{"compound": "ordered Ga₀.₄Al₀.₆As₀.₈Sb₀.₂", "space_group": "R3m", "system": "(112̄0) face, 4.1 Å thick film", "method": "GGA-PBEsol", "γ_surf [J/m^2]": 0.6}
{"compound": "HfSnS₄", "space_group": "C2/m", "method": "LDA", "remark": "doubtful: it includes the strain energy of another functional's geometry", "ΔE_f [eV per atom]": -1.0}
{"compound": "ordered Ga₀.₇₅Al₀.₂₅P", "space_group": "Amm2", "system": "S dopant on a P site (next to 4 Ga), on 1 of 16 sublattice sites", "method": "GGA-PBE", "substitution energy [eV]": 0.6}
{"compound": "HfGeTi₂O₈", "space_group": "P3", "system": "N dopant on an O site (next to 1 Hf and 1 Ti), with 4.17% nitrogen", "method": "GGA-PBEsol", "calculated largest energy gap near the Fermi level [eV]": 2.618}
{"compound": "CsLi₂Cl₃", "space_group": "Cmcm", "system": "(110) face, 14.6 Å thick film", "method": "GGA-PBEsol", "calculated smallest direct gap [eV]": 5.349}
{"compound": "ordered NaTa₀.₅Nb₀.₅O₃", "space_group": "R3̄", "method": "HSE06@PBE", "calculated bandgap energy [eV]": 4.1}
{"compound": "wurtzite BeO", "space_group": "P6₃mc", "method": "revTPSS", "calculated smallest direct gap [eV]": 7.530, "experiment": "band gap 10.6 eV"}
{"compound": "Ti4InAlC2", "space_group": "P-6m2", "system": "neutral Al vacancy, under -1.5% of biaxial strain in the (0001) plane, 32-atom cell, from the pure elements", "method": "PET-OMAD-S (machine-learned potential)", "formation energy E_f [eV]": 2.5}
{"compound": "Mn₉InGa₂", "space_group": "P6̄2m", "method": "GGA-PBEsol", "remark": "doubtful", "mean density of states in a window of roughly ±0.4 eV centred on E_F [states/eV per atom]": 1.112, "spin polarisation of the electronic states near the Fermi level [%]": -13.05, "maximum spin magnetic moment on a single atom [μ_B]": 0.968, "mixing enthalpy with respect to P6̄m2 Mn₃Ga and P6̄m2 Mn₃In [meV per atom]": 14.97}
{"compound": "antifluorite Li₂Se", "system": "neutral Se interstitial, 48-atom cell, Se-rich growth conditions", "method": "PBE+D3(BJ)", "remark": "doubtful: it includes the strain energy of another functional's geometry", "formation energy E_f [eV]": 1.4}
{"compound": "HfSnO₄", "space_group": "Cmmm", "system": "Bi dopant on a Hf site, on 1 of 4 sublattice sites", "method": "GGA-PBE", "unit-cell parameter a [Å]": 6.894, "unit-cell parameter b [Å]": 6.943, "c [Å]": 3.272, "avg. dopant–NN distance (6 neighbors) [Å]": 2.231, "atomic volume change ΔΩ/Ω_0 [%]": 2.934}
{"compound": "ordered Si₁.₅Ge₀.₅C", "space_group": "Imm2", "method": "GGA-PBE", "mean density of states in a window of roughly ±0.2 eV centred on E_F [states/eV per atom]": 0.131}
{"compound": "ordered Ge₀.₇₅Si₀.₂₅O₂", "space_group": "C2", "system": "neutral O-site vacancy (site 3 of 4), 24-atom simulation cell", "method": "r²SCAN", "mean outward NN displacement Δr around the defect [Å]": -0.288, "displacement d_max of the most displaced host atom [Å]": 0.499}
{"compound": "ordered PtS₀.₂₅Se₁.₇₅", "space_group": "Pm", "system": "In dopant on a Pt site (site 3 of 3), on 1 of 8 sublattice sites", "method": "r²SCAN+rVV10", "unit-cell parameter a [Å]": 5.265, "unit-cell parameter b [Å]": 7.479, "c [Å]": 6.476, "avg. dopant–NN distance (6 neighbors) [Å]": 2.688, "atomic volume change ΔΩ/Ω_0 [%]": 0.665}
{"compound": "NbAsP", "space_group": "C2/m", "system": "neutral Nb-on-P antisite, 36-atom cell, from the pure elements", "method": "PET-OMAD-S (machine-learned potential)", "formation energy E_f [eV]": 1.8}
{"compound": "Ta₂NbCN₂", "space_group": "Amm2", "system": "(010) face, 18.5 Å thick film", "method": "GGA-PBE", "electron work function [eV]": 4.5}
{"compound": "ordered Rb₀.₅Na₀.₅LiO", "space_group": "Pmn2₁", "system": "(100) face, 3.4 Å thick film", "method": "HSE06@PBE", "EA [eV]": 1.2}
{"compound": "Fe₅Co₄Ni", "space_group": "P4/mmm", "method": "PET-OMat-S (machine-learned potential)", "volume [Å3/atom]": 11}
{"compound": "Nb₂W₃", "space_group": "I4/mmm", "system": "neutral W-site vacancy (next to 8 W), 25-atom simulation cell", "method": "rev-vdW-DF2", "mean density of states in a window of roughly ±0.4 eV centred on E_F [states/eV per atom]": 0.755}
{"compound": "wurtzite InN", "space_group": "P63mc", "system": "(10-10) surface, 9.3 Å film", "method": "GGA-PBE", "mean NN distance [Å]": 2.119, "z_max − z_min of the slab's atomic positions [Å]": 7.268, "minimum atomic pair distance r_min [Å]": 2.063}
{"compound": "LaY₂LuO₆", "space_group": "P3m1", "method": "RPBE", "remark": "doubtful: it includes the strain energy of another functional's geometry", "ΔE_f [eV per atom]": -3.3}
{"compound": "Ti₂ZnSi", "space_group": "Pmmm", "method": "GGA-PBE", "ΔE_f [eV per atom]": -0.4}
{"compound": "PbFCl-type CaFBr", "system": "neutral O interstitial, 24-atom simulation cell", "method": "HSE06@PBE", "calculated largest energy gap near the Fermi level [eV]": 4.100, "calculated energy separation between the highest filled and lowest empty states [eV]": 4.100}
{"compound": "rhombohedral Al₄C₃", "space_group": "R3̄m", "system": "(112̄0) face, 6.7 Å thick film", "method": "GGA-PBEsol", "γ_surf [J/m^2]": 2.0}
{"compound": "ZrAsBr", "space_group": "P3m1", "system": "ultrathin sheet, number of layers: 5", "method": "PBE+D3(BJ)", "cleavage energy E_cl [J/m^2]": 0.5}
{"compound": "ordered ZnS₀.₅Se₀.₅", "space_group": "P3m1", "method": "GGA-PBE", "volume [Å3/atom]": 22}
{"compound": "WC-type VN", "system": "(112̄0) face, 8.2 Å thick film", "method": "GGA-PBE", "electron work function [eV]": 4.1, "experiment": "VN (Fm-3m): work function 2.75 eV (thermionic emission)"}
{"compound": "molybdomenite (PbSeO₃)", "system": "ultrathin sheet, 1 ML", "method": "LDA", "EA [eV]": 2.5}
{"compound": "GaVC₂", "space_group": "P6₃mc", "method": "optB88-vdW", "remark": "doubtful: it includes the strain energy of another functional's geometry", "ΔE_f [eV per atom]": 0.3}
{"compound": "TiSSe", "space_group": "P3̄m1", "method": "r²SCAN+D3(BJ)", "remark": "doubtful", "mean density of states in a window of roughly ±0.4 eV centred on E_F [states/eV per atom]": 0.253}
{"compound": "Al₃As₂Sb", "space_group": "P3m1", "system": "(112̄0) face, 6.2 Å thick film", "method": "PET-OMat-S+D3(BJ) (machine-learned potential)", "γ_surf [J/m^2]": 0.9}
{"compound": "ordered Mg₀.₅Zn₀.₅O", "space_group": "Pmn2₁", "system": "(100) face, 9.9 Å thick film", "method": "GGA-PBE", "mean NN distance [Å]": 1.948, "z_max − z_min of the slab's atomic positions [Å]": 8.288, "minimum atomic pair distance r_min [Å]": 1.892}